scalar-relativistic PBE0 run on free pair of neutral beryllium and silicon atoms, lowest-lying state found, central collision (b = 0), energy in the centre-of-mass frame (remark: not checked against measurements) finished: distance of closest approach (at 1000 eV) = 0.2402 Å, distance of closest approach (at 3000 eV) = 0.1273 Å
scalar-relativistic PBE0 run on free pair of neutral chromium and rhodium atoms, lowest-lying state found, central collision (b = 0), energy in the centre-of-mass frame (remark: not checked against measurements) finished: distance of closest approach (at 1000 eV) = 0.597 Å, distance of closest approach (at 3000 eV) = 0.4156 Å
scalar-relativistic r²SCAN run on free pair of neutral boron and yttrium atoms, lowest-lying state found, central collision (b = 0), energy in the centre-of-mass frame (remark: not checked against measurements) finished: distance of closest approach (at 1 eV) = 1.585 Å, distance of closest approach (at 3 eV) = 1.470 Å, distance of closest approach (at 10 eV) = 1.263 Å, distance of closest approach (at 30 eV) = 1.044 Å, distance of closest approach (at 100 eV) = 0.802 Å, distance of closest approach (at 300 eV) = 0.575 Å
scalar-relativistic ωB97M-V run on free pair of neutral zinc and thallium atoms, lowest-lying state found, central collision (b = 0), energy in the centre-of-mass frame (remark: not checked against measurements; lacks spin-orbit coupling, which matters here) finished: distance of closest approach (at 1 eV) = 2.205 Å, distance of closest approach (at 3 eV) = 1.980 Å, distance of closest approach (at 10 eV) = 1.700 Å, distance of closest approach (at 30 eV) = 1.439 Å, distance of closest approach (at 100 eV) = 1.160 Å
scalar-relativistic ωB97M-V run on an isolated pair of neutral Ti and Cs atoms, lowest electronic state found, head-on collision, by centre-of-mass energy (remark: not checked against measurements) finished: distance of closest approach (at 1 eV) = 2.372 Å, distance of closest approach (at 3 eV) = 2.096 Å, distance of closest approach (at 10 eV) = 1.782 Å, distance of closest approach (at 30 eV) = 1.484 Å, distance of closest approach (at 100 eV) = 1.155 Å, distance of closest approach (at 300 eV) = 0.878 Å
scalar-relativistic ωB97M-V run on free pair of neutral nickel and tungsten atoms, lowest-lying state found, central collision (b = 0), energy in the centre-of-mass frame (remark: not checked against measurements; lacks spin-orbit coupling, which matters here) finished: distance of closest approach (at 1 eV) = 1.775 Å, distance of closest approach (at 3 eV) = 1.668 Å, distance of closest approach (at 10 eV) = 1.488 Å, distance of closest approach (at 30 eV) = 1.289 Å, distance of closest approach (at 100 eV) = 1.059 Å
scalar-relativistic LDA run on free pair of neutral argon and osmium atoms, lowest-lying state found, central collision (b = 0), energy in the centre-of-mass frame (remark: not checked against measurements) finished: distance of closest approach (at 300 eV) = 0.837 Å, distance of closest approach (at 1000 eV) = 0.603 Å, distance of closest approach (at 3000 eV) = 0.4272 Å
scalar-relativistic PBE0 run on free pair of neutral lithium and palladium atoms, lowest-lying state found, central collision (b = 0), energy in the centre-of-mass frame (remark: not checked against measurements) finished: distance of closest approach (at 1000 eV) = 0.3231 Å, distance of closest approach (at 3000 eV) = 0.1903 Å
scalar-relativistic CCSD(T) run on free pair of neutral selenium and rubidium atoms, lowest-lying state found, central collision (b = 0), energy in the centre-of-mass frame (remark: not checked against measurements) finished: distance of closest approach (at 1 eV) = 2.124 Å, distance of closest approach (at 3 eV) = 1.990 Å, distance of closest approach (at 10 eV) = 1.735 Å, distance of closest approach (at 30 eV) = 1.439 Å, distance of closest approach (at 100 eV) = 1.129 Å, distance of closest approach (at 300 eV) = 0.856 Å
scalar-relativistic CCSD(T) run on an isolated pair of neutral He and Xe atoms, lowest electronic state found, head-on collision, by centre-of-mass energy (remark: the same calculation in r2SCAN missed its lab check on noble gases' repulsion below 80 eV) finished: distance of closest approach (at 1000 eV) = 0.2928 Å, distance of closest approach (at 3000 eV) = 0.1684 Å
scalar-relativistic ωB97M-V run on free pair of neutral sulfur and zirconium atoms, lowest-lying state found, central collision (b = 0), energy in the centre-of-mass frame (remark: not checked against measurements) finished: distance of closest approach (at 1 eV) = 1.663 Å, distance of closest approach (at 3 eV) = 1.614 Å, distance of closest approach (at 10 eV) = 1.493 Å, distance of closest approach (at 30 eV) = 1.303 Å, distance of closest approach (at 100 eV) = 1.035 Å, distance of closest approach (at 300 eV) = 0.782 Å
scalar-relativistic PBE0 run on free pair of neutral silicon and ruthenium atoms, lowest-lying state found, central collision (b = 0), energy in the centre-of-mass frame (remark: not checked against measurements) finished: distance of closest approach (at 1000 eV) = 0.524 Å, distance of closest approach (at 3000 eV) = 0.3548 Å
scalar-relativistic r²SCAN run on free pair of neutral beryllium and phosphorus atoms, lowest-lying state found, central collision (b = 0), energy in the centre-of-mass frame (remark: not checked against measurements) finished: distance of closest approach (at 1000 eV) = 0.2496 Å, distance of closest approach (at 3000 eV) = 0.1324 Å
scalar-relativistic ωB97M-V run on free pair of neutral krypton and strontium atoms, lowest-lying state found, central collision (b = 0), energy in the centre-of-mass frame (remark: not checked against measurements) finished: distance of closest approach (at 1 eV) = 2.640 Å, distance of closest approach (at 3 eV) = 2.272 Å, distance of closest approach (at 10 eV) = 1.898 Å, distance of closest approach (at 30 eV) = 1.558 Å, distance of closest approach (at 100 eV) = 1.192 Å, distance of closest approach (at 300 eV) = 0.891 Å
scalar-relativistic Hartree-Fock run on free pair of neutral phosphorus and potassium atoms, lowest-lying state found, central collision (b = 0), energy in the centre-of-mass frame (remark: not checked against measurements) finished: distance of closest approach (at 1000 eV) = 0.4384 Å, distance of closest approach (at 3000 eV) = 0.2765 Å
scalar-relativistic ωB97M-V run on an isolated pair of neutral Cs and Os atoms, lowest electronic state found, head-on collision, by centre-of-mass energy (remark: not checked against measurements; lacks spin-orbit coupling, which matters here) finished: distance of closest approach (at 1 eV) = 2.149 Å, distance of closest approach (at 3 eV) = 1.988 Å, distance of closest approach (at 10 eV) = 1.773 Å, distance of closest approach (at 30 eV) = 1.547 Å, distance of closest approach (at 100 eV) = 1.272 Å
scalar-relativistic r²SCAN run on free pair of neutral helium and oxygen atoms, lowest-lying state found, central collision (b = 0), energy in the centre-of-mass frame (remark: not checked against measurements) finished: distance of closest approach (at 1 eV) = 1.504 Å, distance of closest approach (at 3 eV) = 0.971 Å, distance of closest approach (at 10 eV) = 0.682 Å, distance of closest approach (at 30 eV) = 0.526 Å, distance of closest approach (at 100 eV) = 0.3703 Å, distance of closest approach (at 300 eV) = 0.2401 Å
scalar-relativistic ωB97M-V run on an isolated pair of neutral Br and Ta atoms, lowest electronic state found, head-on collision, by centre-of-mass energy (remark: not checked against measurements; lacks spin-orbit coupling, which matters here) finished: distance of closest approach (at 1 eV) = 1.860 Å, distance of closest approach (at 3 eV) = 1.792 Å, distance of closest approach (at 10 eV) = 1.642 Å, distance of closest approach (at 30 eV) = 1.436 Å, distance of closest approach (at 100 eV) = 1.167 Å
scalar-relativistic PBE0 run on an isolated pair of neutral Ca and Br atoms, lowest electronic state found, head-on collision, by centre-of-mass energy (remark: not checked against measurements) finished: distance of closest approach (at 1 eV) = 1.891 Å, distance of closest approach (at 3 eV) = 1.811 Å, distance of closest approach (at 10 eV) = 1.631 Å, distance of closest approach (at 30 eV) = 1.379 Å, distance of closest approach (at 100 eV) = 1.060 Å, distance of closest approach (at 300 eV) = 0.793 Å
scalar-relativistic Hartree-Fock run on free pair of neutral fluorine and scandium atoms, lowest-lying state found, central collision (b = 0), energy in the centre-of-mass frame (remark: not checked against measurements) finished: distance of closest approach (at 1000 eV) = 0.377 Å, distance of closest approach (at 3000 eV) = 0.2311 Å
scalar-relativistic ωB97M-V run on an isolated pair of neutral Na and Te atoms, lowest electronic state found, head-on collision, by centre-of-mass energy (remark: not checked against measurements) finished: distance of closest approach (at 1 eV) = 1.996 Å, distance of closest approach (at 3 eV) = 1.847 Å, distance of closest approach (at 10 eV) = 1.577 Å, distance of closest approach (at 30 eV) = 1.283 Å, distance of closest approach (at 100 eV) = 0.997 Å, distance of closest approach (at 300 eV) = 0.761 Å
scalar-relativistic LDA run on free pair of neutral scandium and titanium atoms, lowest-lying state found, central collision (b = 0), energy in the centre-of-mass frame (remark: not checked against measurements) finished: distance of closest approach (at 1000 eV) = 0.4842 Å, distance of closest approach (at 3000 eV) = 0.3241 Å
scalar-relativistic PBE0 run on free pair of neutral copper and cadmium atoms, lowest-lying state found, central collision (b = 0), energy in the centre-of-mass frame (remark: not checked against measurements) finished: distance of closest approach (at 1000 eV) = 0.617 Å, distance of closest approach (at 3000 eV) = 0.4467 Å
scalar-relativistic LDA run on free pair of neutral chromium and manganese atoms, lowest-lying state found, central collision (b = 0), energy in the centre-of-mass frame (remark: not checked against measurements) finished: distance of closest approach (at 1 eV) = 1.347 Å, distance of closest approach (at 3 eV) = 1.300 Å, distance of closest approach (at 10 eV) = 1.201 Å, distance of closest approach (at 30 eV) = 1.064 Å, distance of closest approach (at 100 eV) = 0.869 Å, distance of closest approach (at 300 eV) = 0.685 Å